DFT results

Crystal & Functional & Result \\
\hline
Pnma SrZrO3(001) on F-43m GaAs(110) & r2SCAN+rVV10 & W_sep 1.25 J m⁻²; d_min (film–substrate) 1.92 Å; interface dipole -1.36 eV \\
Pmn21 Cu2MgSiSe4(010) on R-3m Ca2AsI(0001) & r2SCAN+rVV10 with HSE06 band edges & valence band step from Ca2AsI to Cu2MgSiSe4 -0.310 eV; conduction band step from Ca2AsI to Cu2MgSiSe4 -0.298 eV \\
hexagonal MoTe2(0001)/cubic HfO2(111) heterojunction & r2SCAN+rVV10 with HSE06 band edges & valence band step from HfO2 to MoTe2 2.21 eV; conduction band step from HfO2 to MoTe2 -2.01 eV \\
Bi2TeO5(100) on GaAs(110) & r2SCAN+rVV10 & W_sep 0.405 J m⁻²; d_min (film–substrate) 1.99 Å; interface dipole -1.20 eV \\